Nb2TiVO8 [Pmmm] by AM05 -> net magnetic moment μ 0.15 μB/atom
nickel (Ni) by DFT (LDA) -> net magnetic moment μ 0.59 μB/atom [observed: saturation moment per atom 0.606 μB (extrapolated to 0 K)]